DFT results

Al4S4TeSe (Cm) was studied in vdW-DF-cx (remark: doubtful: it includes the strain energy of another functional's geometry), where its mixing enthalpy with respect to C2/m Al2S2Se and C2/m Al2S2Te equals 6.315 meV/atom.